| Compound | Case | Functional | Remark | Result |
|---|---|---|---|---|
| anatase-phase TiO2 with 2 Bi substituted for Ti and 1 O atom removed in a cell of 16 formula units | lowest arrangement found, stress-free, space group P-1 | DFT-PBEsol | not checked against measurements; the anatase cell is partly reconstructed | lowest zone-centre optical mode frequency (47-atom cell, LO–TO splitting neglected) 26 cm^-1; max. optical phonon freq. at Γ (47-atom cell, no NAC) 827 cm^-1 |
| perovskite compound NaTaO3 | (001) film at 0% biaxial strain, space group Pnma | DFT-PBEsol | not checked against measurements | lowest zone-centre optical mode frequency (20-atom cell, LO–TO splitting neglected) 59 cm^-1; max. optical phonon freq. at Γ (20-atom cell, no NAC) 938 cm^-1 |
| rutile cell of 16 TiO2 formula units with 2 Ti replaced with Al and 1 O atom removed | lowest arrangement found, (001) film at +2% biaxial strain, space group Cm | DFT-PBEsol | not checked against measurements; the rutile cell can't hold a distortion that may lower it | lowest zone-centre optical mode frequency (47-atom cell, LO–TO splitting neglected) 39 cm^-1; max. optical phonon freq. at Γ (47-atom cell, no NAC) 865 cm^-1 |
| anatase TiO2 with 1 Ti replaced by Hf in a supercell of 8 formula units | (001) film at +2% biaxial strain, space group P2 | DFT-PBEsol | not checked against measurements | lowest zone-centre optical mode frequency (24-atom cell, LO–TO splitting neglected) 51 cm^-1; max. optical phonon freq. at Γ (24-atom cell, no NAC) 810 cm^-1 |
| rutile-phase TiO2 | (100) film at -3% biaxial strain, space group Pnnm | DFT-PBEsol | not checked against measurements | lowest zone-centre optical mode frequency (24-atom cell, LO–TO splitting neglected) 35 cm^-1; max. optical phonon freq. at Γ (24-atom cell, no NAC) 808 cm^-1 |
| anatase TiO2:Al,F (2 Al replacing Ti, 2 F replacing O, 8-formula-unit cell) | lowest arrangement found, stress-free, space group P2221 | DFT-PBEsol | not checked against measurements | lowest zone-centre optical mode frequency (24-atom cell, LO–TO splitting neglected) 64 cm^-1; max. optical phonon freq. at Γ (24-atom cell, no NAC) 838 cm^-1 |
| (Al, H) co-doped rutile TiO2 (1 Ti-site Al and 1 interstitial H in 8 f.u.) | lowest arrangement found, (101) film clamped to the lattice of SnO2, space group P1 | DFT-PBEsol | not checked against measurements; for one orientation of the dopants | lowest zone-centre optical mode frequency (25-atom cell, LO–TO splitting neglected) 51 cm^-1; max. optical phonon freq. at Γ (25-atom cell, no NAC) 3394 cm^-1 |
| rutile TiO2 with 2 Al for Ti and 1 O vacancy in 8 formula units | lowest arrangement found, (110) film clamped to the lattice of SnO2, space group P1 | DFT-PBEsol | not checked against measurements | lowest zone-centre optical mode frequency (23-atom cell, LO–TO splitting neglected) 82 cm^-1; max. optical phonon freq. at Γ (23-atom cell, no NAC) 833 cm^-1 |